Ti<sub>2</sub>Cr<sub>2</sub>C<sub>3</sub>N (space group R-3m), neutral Ti on the Cr site (Ti<sub>Cr</sub>), 32-atom supercell, referenced to the pure elements / r2SCAN-L (remark: doubtful: it includes the strain energy of another functional's geometry) / energy of formation -2.2 eV
SrMg<sub>6</sub>Au<sub>4</sub> (space group P-6m2), neutral Mg on the Au site (Mg<sub>Au</sub>) (9-fold site), 33-atom supercell, referenced to the pure elements / MACE-MPA-0 (machine-learned potential) / energy of formation 2.5 eV
pyrochlore Gd<sub>2</sub>Hf<sub>2</sub>O<sub>7</sub>, In substitutional on Hf (In<sub>Hf</sub>), 1 in every 8 substituted / HSE06 / calculated largest energy gap near the Fermi level 4.490 eV / calculated gap between the highest occupied and lowest unoccupied levels 0.000 eV / net spin magnetization integrated over the cell 55 μ_B / largest local spin magnetic moment μ<sub>spin</sub> 6.846 μ_B
Mn<sub>4</sub>Rh<sub>4</sub>Co<sub>3</sub>IrSi<sub>4</sub> (space group P-43m) / PBEsol / mean atomic volume 12 Å^3/atom